Calculations on the reaction Si3H8* → SiH3SiH2* + SiH3* on Co/Si-terminated CoSi(100) precovered with 8.5 Cl per nm² (A = 1.17 nm²) with harmonic transition-state theory on optB88-vdW//rev-vdW-DF2 (remark: the same calculation in rev-vdW-DF2 missed its lab check on clean surfaces' barriers; the surface itself rearranges; the layer rearranges into a higher form than its reference, and a lower one may exist; no saddle, and the path may rise further) yield a log10 of the reverse reaction rate per site in s⁻¹ at unit coverages and 300 °C of 9.4. Calculations on the reaction SiH4* → SiH3* + H* on Ru/Si-terminated CsCl-type RuSi(110) with 16.5 Ru per nm² preadsorbed (A = 0.97 nm²) with harmonic transition-state theory on rev-vdW-DF2 (remark: this method missed its lab check on clean surfaces' barriers; the program warned about an electronic state; no saddle, as the path falls straight to the products; may be too fast, as any rise to the separated fragments isn't counted; a reactant or product has no intact minimum; further bonds break past the saddle) yield a log10 of the reverse reaction rate per site in s⁻¹ at unit coverages and 300 °C of 11.5. With harmonic transition-state theory on rev-vdW-DF2, we obtain for bromine transfer from adsorbed SiHBr2 to the Si-terminated (10-11) surface of hexagonal MoSi2 to form adsorbed SiHBr (remark: this method missed its lab check on barriers; the surface itself rearranges; the path may not begin at the reactant's pose) a log10 of the reverse reaction rate per site in s⁻¹ at unit coverages and 300 °C of 6.1. Calculations on the reaction MoO(EtCp)* → Mo(EtCp)* + O* on Mo(110) with harmonic transition-state theory on rev-vdW-DF2 (remark: this method missed its lab check on barriers; an adsorbate's ring lies on the surface, and has nearly left its metal) yield a log10 of the reverse reaction rate per site in s⁻¹ at unit coverages and 300 °C of 5.3. With harmonic transition-state theory on rev-vdW-DF2, we obtain for the reaction Ru(EtCp)2* → Ru(cyclo[C(CHCH3)CHCHCHCH])(EtCp)* + H* on Ru(10-11) (remark: this method missed its lab check on barriers; an adsorbate's ring lies on the surface, and has nearly left its metal) a log10 of the reverse reaction rate per site in s⁻¹ at unit coverages and 300 °C of -15.4. With harmonic transition-state theory on optB88-vdW//rev-vdW-DF2, we obtain for SiI3OC(CH3)(CHC(CH3)(O))(a) → SiI2OC(CH3)(CHC(CH3)(O))(a) + I(a) over NiSi(010) (Ni/Si-terminated, axes b < a < c) (remark: the same calculation in rev-vdW-DF2 missed its lab check on barriers; the barrier may be too low, as DFT didn't follow the whole path; it probably has a faster way to split) a log10 of the reverse reaction rate per site in s⁻¹ at unit coverages and 300 °C of -3.1 and a log10 γ at 300 °C, γ = reaction probability per gas-surface collision of 0.0. With harmonic transition-state theory on rev-vdW-DF2, we obtain for cleavage of SiH2Cl2* into SiH2Cl* + Cl* on a tetragonal WSi2(112) slab terminated by Si and pre-covered by 4.8 CH3 per nm² (A = 1.24 nm²) (remark: this method missed its lab check on clean surfaces' barriers; the surface itself rearranges; the layer rearranges into a higher form than its reference, and a lower one may exist; the barrier may be too high, as the path starts above the reactants' lowest state) a log10 of the reverse reaction rate per site in s⁻¹ at unit coverages and 300 °C of 2.9. Calculations on the reaction Hf(CH3O)(MeCp)2N* + H* → Hf(MeCp)2N* + CH3OH* on Hf/N-terminated HfN(100) with harmonic transition-state theory on RPBE//rev-vdW-DF2 (remark: an adsorbate's ring lies on the surface, and has nearly left its metal; a much lower path may exist) yield a log10 of the reverse reaction rate per site in s⁻¹ at unit coverages and 300 °C of 0.9. Calculations on the reaction RhCl(PF3)2* + BH2* → Rh(PF3)2* + BH2Cl* on Rh(211) with harmonic transition-state theory on r2SCAN+rVV10//rev-vdW-DF2 (remark: the same calculation in rev-vdW-DF2 missed its lab check on barriers; the barrier may be far too high, as the path may not begin at the reactant's lowest pose; the path may not begin at the reactant's pose; no saddle, as the path falls straight to the products; the slab's lower magnetic state isn't used) yield a log10 of the reverse reaction rate per site in s⁻¹ at unit coverages and 300 °C of 6.9. With harmonic transition-state theory on RPBE//rev-vdW-DF2, we obtain for the reaction Ti(N(CH3)2)3(Cp)* → Ti(N(CH3)2)2(Cp)* + N(CH3)2* on Si/Ti-terminated C54-TiSi2(131) (axes a < b < c) a log10 of the reverse reaction rate per site in s⁻¹ at unit coverages and 300 °C of -10.5 and a log10 γ at 300 °C, γ = reaction probability per gas-surface collision of -16.7. With harmonic transition-state theory on RPBE//rev-vdW-DF2, we obtain for SiH2I2(ads) → SiHI2(ads) + H(ads) on Si-terminated CoSi2(111), CO-precovered at 3.6 nm⁻² (A = 1.12 nm²) a log10 of the reverse reaction rate per site in s⁻¹ at unit coverages and 300 °C of 4.8 and a log10 of the reactive sticking probability at 300 °C, assuming no blocking by the layer of -13.2. With harmonic transition-state theory on r2SCAN+rVV10//rev-vdW-DF2, we obtain for the reaction SiH3CH3* → CH3* + SiH3* on Si-terminated IrSi(011) (axes b < a < c) precovered with 5.1 F per nm² (1.57 nm² cell) (remark: the same calculation in rev-vdW-DF2 missed its lab check on clean surfaces' barriers; the barrier may be too high, as the path starts above the reactants' lowest state; the surface itself rearranges; the layer rearranges into a higher form than its reference, and a lower one may exist) a log10 of the reverse reaction rate per site in s⁻¹ at unit coverages and 300 °C of -22.5 and a log10 of the reactive sticking probability at 300 °C, assuming no blocking by the layer of -24.8. With harmonic transition-state theory on optB88-vdW//rev-vdW-DF2, we obtain for the reaction SiH3SiH2SiH2* → SiH2SiH2* + SiH3* on Sc/Si-terminated ScSi(010) (axes c < a < b) (remark: the same calculation in rev-vdW-DF2 missed its lab check on barriers) a log10 of the reverse reaction rate per site in s⁻¹ at unit coverages and 300 °C of 2.9. With harmonic transition-state theory on optB88-vdW//rev-vdW-DF2, we obtain for dissociation of adsorbed Si2H6 into 2 adsorbed SiH3 on the Si-terminated TaSi2(10-12) surface precovered with 6.5 I per nm² (A = 1.53 nm²) (remark: the same calculation in rev-vdW-DF2 missed its lab check on clean surfaces' barriers; the surface itself rearranges; the layer rearranges into a higher form than its reference, and a lower one may exist; an adsorbed state may be short-lived; the search may have missed a lower arrangement of the layer; no saddle, and the path may rise further) a log10 of the reverse reaction rate per site in s⁻¹ at unit coverages and 300 °C of 11.0. With harmonic transition-state theory on optB88-vdW//rev-vdW-DF2, we obtain for the reaction SiI3CH3* → SiI2CH3* + I* on Si-terminated HfSi(210) (axes b < c < a) (remark: the same calculation in rev-vdW-DF2 missed its lab check on barriers; it probably has a faster way to split; no saddle was found on the path) a log10 of the reverse reaction rate per site in s⁻¹ at unit coverages and 300 °C of 4.3 and a log10 γ at 300 °C, γ = reaction probability per gas-surface collision of 0.0. Calculations on the reaction Mo((CH3)3CN)(N(CH3)2)2* → Mo((CH3)3CN)(N(CH3)2)* + N(CH3)2* on Si-terminated Mo5Si3(110) with harmonic transition-state theory on r2SCAN+rVV10//rev-vdW-DF2 (remark: the same calculation in rev-vdW-DF2 missed its lab check on barriers; a ligand is bound by another atom than usual; the barrier may be too low, as DFT didn't follow the whole path) yield a log10 of the reverse reaction rate per site in s⁻¹ at unit coverages and 300 °C of 0.4. Calculations on the reaction Al(CH3)(Cp)* → Al(CH3)* + (Cp)* on Al-terminated NiAl(100) with harmonic transition-state theory on RPBE//rev-vdW-DF2 (remark: no saddle, as the path falls straight to the products) yield a log10 of the reverse reaction rate per site in s⁻¹ at unit coverages and 300 °C of 0.0. Calculations on the reaction H2O* → OH* + H* on Si-terminated PtSi(011) (axes b < a < c) precovered with 15.8 Si per nm² (1.58 nm² cell) with harmonic transition-state theory on optB88-vdW//rev-vdW-DF2 (remark: the same calculation in rev-vdW-DF2 missed its lab check on clean surfaces' barriers; the surface itself rearranges; the layer rearranges into a lower form than its reference; an adsorbed state may be short-lived; the search may have missed a lower arrangement of the layer) yield a log10 of the reverse reaction rate per site in s⁻¹ at unit coverages and 300 °C of -5.9. Calculations on the reaction IrO(Cp)* → IrO* + (Cp)* on Ir(100) with harmonic transition-state theory on rev-vdW-DF2 (remark: this method missed its lab check on barriers) yield a log10 of the reverse reaction rate per site in s⁻¹ at unit coverages and 300 °C of -1.4. With harmonic transition-state theory on r2SCAN+rVV10//rev-vdW-DF2, we obtain for C2* → 2 C* on the Al/Co-terminated CoAl(110) surface (remark: the same calculation in rev-vdW-DF2 missed its lab check on barriers; the saddle has no imaginary mode on a rigid slab; the surface itself rearranges; the slab's lower magnetic state isn't used) a log10 of the reverse reaction rate per site in s⁻¹ at unit coverages and 300 °C of -3.5. With harmonic transition-state theory on r2SCAN+rVV10//rev-vdW-DF2, we obtain for the reaction Al(hfac)(CH3)* → Al(CH3)* + hfac* on Al/Cu-terminated θ-CuAl2(101) (hfac: hexafluoroacetylacetonate) (remark: the same calculation in rev-vdW-DF2 missed its lab check on barriers; the surface itself rearranges; the saddle has no imaginary mode on a rigid slab) a log10 of the reverse reaction rate per site in s⁻¹ at unit coverages and 300 °C of 7.8. Calculations on the reaction Al(CH3)3* → Al(CH3)2* + CH3* on Al/Sc-terminated Al3Sc(111) precovered with 2.5 Me-amd per nm² (2.03 nm² cell, Me-amd: N,N'-dimethylacetamidinate) with harmonic transition-state theory on RPBE//rev-vdW-DF2 (remark: the barrier may be too high, as the path starts above the reactants' lowest state; the surface itself rearranges; the layer rearranges into a higher form than its reference, and a lower one may exist) yield a log10 of the reverse reaction rate per site in s⁻¹ at unit coverages and 300 °C of 13.1 and a log10 of the reactive sticking probability at 300 °C, assuming no blocking by the layer of -16.5. With harmonic transition-state theory on RPBE//rev-vdW-DF2, we obtain for the step in which adsorbed Al(C2H5)2 and adsorbed RuF5 react to give adsorbed Al(C2H5)2F and adsorbed RuF4 on Al/Ru-terminated RuAl(110) (remark: no saddle was found on the path; further bonds break past the saddle) a log10 of the reverse reaction rate per site in s⁻¹ at unit coverages and 300 °C of 1.9. With harmonic transition-state theory on optB88-vdW//rev-vdW-DF2, we obtain for the reaction SiH2I2* → SiH2I* + I* on Si-terminated NbSi2(10-12) precovered with 7.8 CH3O per nm² (1.53 nm² cell) (remark: the same calculation in rev-vdW-DF2 missed its lab check on clean surfaces' barriers; the surface itself rearranges; the layer rearranges into a higher form than its reference, and a lower one may exist; an adsorbed state may be short-lived; the saddle has no imaginary mode on a rigid slab) a log10 of the reverse reaction rate per site in s⁻¹ at unit coverages and 300 °C of -5.1.